DFT results

formula; case; method; remark; result
gas-phase reaction Ba(OtBu)2 → Ba(OH)(OtBu) + Me2C=CH2; -; r2SCAN-D4//PBE0-D3(BJ); not checked against measurements; ΔH(298 K) of reaction 68.0 kJ mol⁻¹
bimolecular gas-phase addition step H2O + MoO2I2 → MoO(OH)2I2; -; r2SCAN-D4//ωB97X-D3(BJ); not checked against measurements; molar reaction enthalpy Δ_rH at T = 298 K -8.6 kJ mol⁻¹
gas-phase reaction MoCpMe(CO)3 + H2 → MoCpH(CO)3 + CH4; -; ωB97M-V//PBE0-D3(BJ); not checked against measurements; "ΔH(298 K) of reaction -94.9 kJ mol⁻¹; Gibbs free energy of reaction at 298 K and 1 bar -105 kJ mol⁻¹; Gibbs free energy of reaction at 500 K and 1 bar -111 kJ mol⁻¹; Gibbs free energy of reaction at 700 K and 1 bar -116 kJ mol⁻¹"
gas-phase reaction Ru(dmbd)(CO)2 + Si(OH)(NH2)3 → RuH(OSi(NH2)3)(dmbd)(CO)2; "second reactant: a molecular model of a silanol on nitride; surface modeled: silicon nitride; dmbd: 2,3-dimethylbutadiene"; r2SCAN-D4//ωB97X-D3(BJ); "not checked against measurements; the new group bends back onto the metal, which a surface may not allow; the path may end in a higher isomer of the product"; molar reaction enthalpy Δ_rH at T = 298 K -36.1 kJ mol⁻¹